Simulation summary

[DFT (PBEsol)] VRuCuAu in Pmmm (remark: doubtful): mean Fermi velocity = 2.709 10⁵ m/s
[LAK] tetragonal AgPtMg2 in No. 123: mean Fermi velocity = 8.825 10⁵ m/s
[DFT (PBEsol)] monoclinic CuInSb2 in No. 10, on the lattice of InAuSb2 (remark: doubtful): mean Fermi velocity = 7.251 10⁵ m/s
[MGGAC] cubic CuAgLaY in No. 216 (remark: doubtful): mean Fermi velocity = 3.594 10⁵ m/s
[WC] tetragonal Pt3Rh in No. 123: mean Fermi velocity = 3.270 10⁵ m/s
[r2SCAN meta-GGA] tetragonal Cu2PtZr in No. 123 (remark: doubtful): mean Fermi velocity = 2.882 10⁵ m/s
[HSE06 hybrid DFT] cubic AlNiRuTa in No. 216: mean Fermi velocity = 4.618 10⁵ m/s, elastic constant C11 = 210.3 GPa, elastic constant C12 = 241.0 GPa, elastic constant C44 = 110.3 GPa
[HSE06 hybrid DFT] orthorhombic indium in No. 63 (remark: doubtful): mean Fermi velocity = 15.92 10⁵ m/s
[r2SCAN meta-GGA] tetragonal Co2NbMg in No. 123 (remark: doubtful): mean Fermi velocity = 3.524 10⁵ m/s
[HSE03] Au3Zn in Cmmm, on the lattice of Au3Ag (remark: doubtful): mean Fermi velocity = 12.70 10⁵ m/s
[vdW-DF3-opt2] cubic InAg2Sr in No. 216 (remark: doubtful): mean Fermi velocity = 5.998 10⁵ m/s
[vdW-DF2] cubic Ag3Pt in No. 221: mean Fermi velocity = 8.917 10⁵ m/s
[PBEsol+SOC] L12 Pt3Ag in Pm-3m, +0.8% biaxial strain in the (001) plane: mean Fermi velocity = 3.528 10⁵ m/s
[optB88-vdW] tetragonal zirconium monosulfide in No. 129 (remark: doubtful): mean Fermi velocity = 4.658 10⁵ m/s
[r2SCAN meta-GGA] Sc2NiPd in P4/mmm: mean Fermi velocity = 6.119 10⁵ m/s
[vdW-DF-C09] tetragonal BiPb2Sr in No. 123, +1.6% biaxial strain in the (110) plane, other dimensions held: mean Fermi velocity = 6.326 10⁵ m/s, energy relative to the unstrained cell = 5.103 meV/atom, mean in-plane stress, positive in tension = 1.534 GPa
[HSE06 hybrid DFT] tetragonal PdHf in No. 129 (remark: doubtful): mean Fermi velocity = 3.163 10⁵ m/s
[BLYP] tetragonal AlRe2 in No. 139 (remark: doubtful): mean Fermi velocity = 4.515 10⁵ m/s
[rMS-RPBEl] MgSn in P-6m2, on the lattice of InSn (remark: doubtful): mean Fermi velocity = 12.52 10⁵ m/s
[HSE06 hybrid DFT] tetragonal Ag2InAu in No. 99, on the lattice of AuInSn2 (remark: doubtful): mean Fermi velocity = 10.01 10⁵ m/s
[r2SCAN meta-GGA] hexagonal tin arsenide in No. 194 (remark: doubtful): mean Fermi velocity = 9.767 10⁵ m/s
[HSE06 hybrid DFT] Ba2IrCu in R3m, +1.5% biaxial strain in the (0001) plane, other dimensions held (remark: doubtful): mean Fermi velocity = 3.122 10⁵ m/s
[r2SCAN meta-GGA] orthorhombic SnZnAg2 in No. 65 (remark: doubtful): mean Fermi velocity = 10.20 10⁵ m/s
[HSE06 hybrid DFT] tetragonal SnIrSc2 in No. 123 (remark: doubtful): mean Fermi velocity = 5.445 10⁵ m/s
[HSE06 hybrid DFT] monoclinic ordered TiSi0.5Ge0.5 in No. 10 (remark: doubtful): mean Fermi velocity = 4.448 10⁵ m/s
[LAK] Ru2CuAl in P4/mmm (remark: doubtful): mean Fermi velocity = 3.796 10⁵ m/s
[rev-vdW-DF2] orthorhombic ZnPt2Rh in No. 65, -4.5% biaxial strain in the (001) plane: mean Fermi velocity = 4.508 10⁵ m/s, energy relative to the unstrained cell = 76.38 meV/atom, mean in-plane stress, positive in tension = -17.37 GPa
[DFT-LDA] TaNbPd2 in P4/mmm (remark: doubtful): mean Fermi velocity = 4.739 10⁵ m/s
[SCAN] tetragonal Ga2LaMg in No. 123 (remark: doubtful): mean Fermi velocity = 5.944 10⁵ m/s
[WC] Heusler YAu2In in Fm-3m (remark: doubtful): mean Fermi velocity = 8.367 10⁵ m/s
[HSE06 hybrid DFT] tetragonal PtAl in No. 123 (remark: doubtful): mean Fermi velocity = 11.44 10⁵ m/s
[HISS] monoclinic In2AgSb in No. 8 (remark: doubtful): mean Fermi velocity = 9.608 10⁵ m/s